First-principles data

At the r²SCAN level, Ge2K3LaO7 (P6_3/mmc) shows a shortest Ge–O distance of 1.74 Å, a shortest La–O distance of 2.38 Å and a shortest K–O distance of 2.97 Å.